Computed values

Calculations on the (100) surface of Mg2Cd3Te5 [C2] (15.3 Å film) with DFT-r2SCAN yield a conduction band minimum below the vacuum level of 4.1 eV. Calculations on the (010) surface plane of InZnNO [No. 26] (film 17.4 angstroms in thickness) with DFT-r2SCAN yield an ionization energy of 5.6 eV. With DFT-HSE06, we obtain for the (10-10) surface plane of Zr3O [No. 167] (film 8.1 angstroms in thickness) (remark: doubtful: it includes the strain energy of another functional's geometry) a surface energy σ of 2.0 J/m2. Calculations on the (001) surface of MgZnSi2O6 [C2/c] (5.0 Å film) with HISS yield a computed bandgap of 5.5 eV. With PBEsol+DMFT, we obtain for P substituting for Sb in CoZnSb [F-43m] (1 in 8) a maximum PM-phase persistent d-shell moment of 0.226 Bohr magnetons and a largest instantaneous d-shell magnetic moment of 1.347 Bohr magnetons. With DFT-PBEsol, we obtain for PbRa2TeO6 [No. 225] a second-order elastic constant C44 of 33.52 GPa, a Poisson's ratio (Voigt–Reuss–Hill average) of 0.313, a polycrystalline longitudinal elastic wave velocity vl of 4.360 km/s, an aggregate shear-wave velocity VS of 2.274 km/s and a ΘD (elastic) of 297.4 K. With DFT-r2SCAN, we obtain for the (100) surface of Au2Cu2SnBi [I4mm] (4.2 Å film) an electron work function of 4.0 eV. With MS-B86bl, we obtain for a Ru-on-Cu substitution (Ru_Cu) in wurtz-stannite HgCu2SiS4 (1/8 substitution) a net spin magnetic moment per cell of 3 Bohr magnetons and a maximum spin magnetic moment on a single atom of 1.933 Bohr magnetons. With EAM (force field), we obtain for Au8Ni [No. 139] a compression modulus of 168 GPa. Calculations on a Ti-on-Ta substitution (Ti_Ta) in CoTa3 [No. 223] (1/24 substitution) with DFT-PBEsol yield a substitution energy E_sub of -0.3 eV. With HSE06+D3(BJ), we obtain for a Sb-on-Se substitution (Sb_Se) (site 1 of 9) in Zr2Hf3SSe9 [No. 156] (1/36 substitution) (remark: doubtful) a net spin magnetic moment per cell of 0.000 Bohr magnetons and a maximum spin magnetic moment on a single atom of 0.000 Bohr magnetons. Calculations on Bi3Fe2SbF16 [No. 8] with DFT-r2SCAN yield a maximum spin magnetic moment on a single atom of 3.548 Bohr magnetons and a mixing energy relative to FeBi2F8 and FeSb2F8 in the C2/m structure of 9.241 meV atom⁻¹. Calculations on a Ba-on-Ca substitution (Ba_Ca) in AuCaSrN [No. 11] (1/8 substitution) with DFT-HSE06 yield a substitution energy E_sub of 1.1 eV. With HSEsol, we obtain for a P-on-N substitution (P_N) (site 4 of 5) in Hf8CN5 [No. 1] (1/10 substitution) a near-Fermi-level density of states (DOS, window half-width ≈ 0.4 eV) of 0.389 states/eV per atom. Calculations on an In-on-Ti substitution (In_Ti) (15-fold site) in pentatitanium trisilicide (Ti5Si3) [No. 193] (1/20 substitution) with TM yield a near-Fermi-level density of states (DOS, window half-width ≈ 0.4 eV) of 0.711 states/eV per atom. Calculations on the (100) surface plane of NiRb2Sb2 [No. 63] (film 7.3 angstroms in thickness) with DFT-r2SCAN yield an ionization energy of 2.3 eV. With SOGGA, we obtain for the (010) surface plane of Pd4PtMg [No. 65] (film 11.6 angstroms in thickness) (remark: doubtful: it includes the strain energy of another functional's geometry) a surface energy σ of 2.0 J/m2. With DFT-PBEsol, we obtain for the (001) surface plane of CuTiB [No. 63] (film 6.0 angstroms in thickness) a surface energy σ of 3.1 J/m2. Calculations on S substituting for Se (next to 1 Ga and 3 Zn) in AgZn2GaSe4 [Pm] (1 in 16) with DFT-PBEsol yield a substitution energy E_sub of -0.1 eV. Calculations on Zr6N5 [C2/m] with PET-MAD-S 1.6 (machine-learned potential) (remark: without LO-TO splitting) yield a highest phonon wavenumber at q = 0 (without LO–TO splitting) of 539 cm⁻¹. Calculations on the (11-20) surface plane of NiSr8Ba6 [No. 148] (film 11.3 angstroms in thickness) with BEEF-vdW yield an electron work function of 2.5 eV. Calculations on monocalcium aluminate (CaAl2O4) [No. 11] with WC yield a computed largest energy gap near the Fermi level of 5.085 eV and a computed gap between the highest occupied and lowest unoccupied levels of 5.085 eV. Calculations on AlAgNaBS4 [No. 5] with HSE06+BSE yield a median energy of optical excitations of 6.362 eV. With GAM, we obtain for a neutral N interstitial in Ag2GaAl6 [C2/m] (27-atom cell) a near-Fermi-level density of states (DOS, window half-width ≈ 0.4 eV) of 0.375 states/eV per atom.